Calculated properties

DFT-r2SCAN gives ordered CdS0.8Te0.2 [I-4m2, No. 119] a formation energy per atom of -0.75 eV/atom.
DFT-PBEsol predicts that TaLuO4 [P2/c, No. 13] (remark: without LO-TO splitting) has a top zone-centre optical mode of 805 cm-1.
DFT-r2SCAN gives AlFeBiLaO6 [R3, No. 146] (remark: not the ground state) a min. optical phonon freq. at Γ (imag. as negative) of 88.37 cm-1.
PET-OMat-S (machine-learned potential) predicts that SnAg4In [C2/m, No. 12] (at the lattice parameters of AuAg4Sn) (remark: without LO-TO splitting) has a top zone-centre optical mode of 189 cm-1.
MACE-MPA-0 (machine-learned potential) gives Ag2CaSiSeS3 [P1, No. 1] (remark: doubtful: it relaxed to a cell whose proportions differ from the given one's by over 8%) a V/N of 22.2 Å^3/atom.
rVV10 predicts that MgI2 [R-3m, No. 166] (remark: without LO-TO splitting) has a top zone-centre optical mode of 248 cm-1.
DFT-HSE06 predicts that PbSr2 [Fm-3m, No. 225] has a calculated minimum direct energy gap of 0.892 eV.
DFT-PBEsol gives Zn4Cd2S5Se [R3m, No. 160] a min. optical phonon freq. at Γ (imag. as negative) of 29.34 cm-1.